ωB97M-V/SMD//B3LYP-D4 with no outer waters run on Sb(C3H2O4)(OH)4⁻ (aq), octahedral, singlet, ligand bound by 2 carboxyl O; ligand, in any protonation state: malonate finished: Sb charge in Knizia's intrinsic atomic orbital scheme = 2.40 e, q_IAO(malonate) = -1.31 e, mean IAO charge of the hydroxo ligands = -0.52 e, IAO partial charge of the most positively charged hydrogen atom = 0.405 e